orthorhombic HgCd2STe2(010) slab (space group Imm2, no. 44), thickness t = 6.7 Å / GGA-PBEsol / theoretical band gap 1.02 eV
WP2 (space group C2/m), (100) surface, 14.8 Å film / GGA-PBE / density of states within about 0.2 eV of the Fermi level 0.419 states/eV per atom
CdCl2-type cobalt chloride (space group R-3m, no. 166) / HSE / net moment 1.00 μB/atom
orthorhombic nickel germanide(001) slab (space group Pnma, no. 62), thickness t = 11.7 Å / GGA-PBE / theoretical band gap 0.00 eV
h-tungsten trioxide(11-20) slab (space group P6/mmm, no. 191), thickness t = 12.3 Å / GGA-PBEsol / surface energy 1.35 J/m2
trigonal HfSeS (space group P3m1, no. 156), two-dimensional structure, 3-layer-thick film / PBE+D3(BJ) / cleavage energy 0.40 J/m2
Ga2Al2N3As (space group P3m1), neutral Ga vacancy (next to 4 N), 32-atom cell / GGA-PBEsol (remark: doubtful) / density of states within about 0.4 eV of the Fermi level 0.083 states/eV per atom
rhombohedral CuTa (space group R-3m, no. 166) / GGA-PBE / theoretical band gap 0.00 eV